Simulation summary

ordered Si0.875Ge0.125 in #215, (001) in-plane biaxial strain of +2.4% / r²SCAN / strain-induced change in total energy: 12.55 meV/atom / average in-plane stress (tensile positive): 4.010 GPa
Ga4PAs2Sb in R3m, +3% biaxial strain in the (0001) plane / GFN1-xTB (tight binding) / strain-induced change in total energy: 15.40 meV/atom / average in-plane stress (tensile positive): 3.155 GPa